Computed values

Task: estimate the r²SCAN result for Ge at the O position (Ge_O) (site 1 of 3) in Sr2SnO4 (P42/ncm) (1 in 16).
Answer: lattice constant a 6.003 Å, lattice constant c 12.42 Å, mean distance from the doped site to its 2 nearest neighbours 2.576 Å and change in volume per atom 7.301 %

Task: estimate the r²SCAN result for Ti5Se4 (I4/m).
Answer: lattice constant a 9.688 Å and lattice constant c 3.496 Å